Simulation summary

When a Hf atom (bonded to 4 Cl, and to 2 Ni and Si of the surface) of intact adsorbed HfCl4 on clean NiSi(010) (Pnma setting, b the shortest axis) (θ = 0.89 nm⁻²) is calculated with RPBE ΔSCF on r²SCAN+rVV10 geometries (remark: not checked against measurements; the thin slab distorts; the surface is metastable, as it has a lower form; less sure for a transition metal in a compound), the Hf 4f7/2 binding energy shift relative to Hf bonded to 4 Cl in gas-phase HfCl₄, with the work function of the adsorbate-free surface added is -3.26 eV.
When a surface Hf atom (bonded to 6 O and H; 3.3 Å below the adsorbate-free surface's top heavy atom) beside intact adsorbed SiH3(NiPr2) on OH-terminated amorphous HfO₂ (6.7 OH nm⁻²) (θ = 0.84 nm⁻²) is calculated with r²SCAN ΔSCF on r²SCAN+rVV10 geometries (remark: its lab check passed, but had no case like this; one small patch, and a learned potential made the glass; less sure for a transition metal in a compound), the Hf 4f7/2 binding energy shift relative to the substrate peak is 0.20 eV, the Hf 4f7/2 XPS shift due to initial-state effects, measured from the substrate's own peak is 0.18 eV and the final-state contribution to the Hf 4f7/2 core-level shift relative to the substrate peak is 0.02 eV.
We ran r²SCAN ΔSCF on r²SCAN+rVV10 geometries on a Hf atom (bonded to 3 N and 5 C, and to Si of the surface) of intact adsorbed HfCp(NMe2)3 on bare Si(100), with buckled dimers (p(2×2)) (coverage 0.85 per nm²) (remark: not checked against measurements; partly dissociated, with a bond stretched by over 18%; less sure, as electrons probably drifted into a level that the hole pulls down; less sure for a transition metal in a compound) and found that its Hf 4f7/2 XPS chemical shift relative to hafnium bonded to 3 N and 5 C in gaseous cyclopentadienyl tris(dimethylamino)hafnium is 1.15 eV and its final-state (screening) part of the Hf 4f7/2 shift (relative to Hf bonded to 3 N and 5 C in gaseous HfCp(NMe2)3) is -2.03 eV.
We ran HSE06 ΔSCF on r²SCAN+rVV10 geometries on a Hf atom (in C7H12HfNO; bonded to O, N and 5 C, and to 2 O of the surface) of the adsorbed product of the step O-Hf(C5H5)(NMe2)2* + H2O → O-Hf(C5H5)(NMe2)(OH)* + HNMe2 (earlier: HfCp(NMe2)3 binds at O-H and loses NMe2 as HNMe2) on hydroxylated monoclinic ZrO2(-111), with 4.5 bridging OH per nm² (coverage 0.75 per nm²) (remark: not checked against measurements; the product may have lower forms; less sure for a transition metal in a compound) and found that its Hf 4f7/2 XPS chemical shift relative to hafnium bonded to 3 N and 5 C in gaseous cyclopentadienyl tris(dimethylamino)hafnium is 0.36 eV.